Au4InSn in #146 was studied in PBEsol, where its electronic DOS in a window of about ±0.2 eV centered on the Fermi energy equals 0.291 states/eV per atom.

Within PBEsol, ZrGeSi4N8 in #216 is found to have an εs of 15.